DFT results

Within GGA-PBE, AsDyS (Pnma, no. 62) is found to have a volume of 21 Å3/atom. Within r²SCAN, MgO4ScV (Imma, no. 74) is found to have an enthalpy of formation of -3.1 eV/atom.